DFT results

formula	symmetry	case	functional	remark	mean bond length between the Cd site and its 4 nearest neighbours [Å]
ordered Cd$_{0.25}$Zn$_{0.75}$O	#8	-	PBE	-	2.190
ordered CdS$_{0.75}$Se$_{0.25}$	#6	-	r2SCAN	-	2.576
CdZnO2	P4mm	on the lattice of SnZnO2	r2SCAN+rVV10	doubtful	2.195
BeCd3O4	Cm	-	PBE	-	2.219